Calculations on rhombohedral Cu4KAs2 (R-3m) with r2SCAN+rVV10 yield a theoretical bandgap energy of 0.00 eV. With HSE, we obtain for monoclinic Ga2Si2O7 (C2/m) a theoretical bandgap energy of 5.74 eV.